With r²SCAN+rVV10, we obtain for the reaction Hf(NEtMe)4 → Hf(NEtMe)3* + NEtMe* (with further changes of bonds, opening one of the surface's Si-O bonds; Hf(NEtMe)4 = tetrakis(ethylmethylamido)hafnium) on dried a-SiO2 with strained, exposed Si sites and 1.4 free OH/nm² (A = 1.45 nm² per cell) (remark: not checked against measurements; one patch of a glass that a learned potential made; other bonds change too; the slab has a lower form) a ΔE, separated reactants → adsorbed products, annealed surface of -6.01 eV. With LAK on r²SCAN geometries, we obtain for an O atom (bonded to 3 In; 3.49 Å from the defect) at interstitial H (charge -1; as H on metal; nearest metals Ga at 1.6 Å, Ga at 2.5 Å, In at 2.7 Å, Ga at 3.2 Å and Ga at 3.8 Å) in amorphous InGaZnO4 of low density (5.24 g/cm³) (remark: such values missed their lab check; a learned potential made the glass; usually not the lowest form at this charge) a ¹⁷O quadrupolar coupling constant C_Q of 5.21 MHz. Calculations on a surface Mo atom (bonded to 2 O and 10 Mo, and to O of the adsorbate; 1.1 Å below the adsorbate-free surface's top heavy atom) beside intact adsorbed acetic acid on half-monolayer (2×1) phase of O in triply coordinated sites on Mo(110) (0.89 nm⁻² coverage) with r²SCAN on r²SCAN+rVV10 geometries yield a net Bader charge of the molybdenum atom in the ground state of 0.76 e and a QTAIM charge of Mo in the presence of the core hole, including the hole's charge of 0.29 e. Calculations on the reaction CH2C(CH2)O* + O* → CH2C(CH)O* + OH* on the Cu(111) surface with r²SCAN+rVV10//rev-vdW-DF2 (remark: the same calculation in rev-vdW-DF2 missed its lab check) yield an E_a relative to separately adsorbed reactants of 1.29 eV.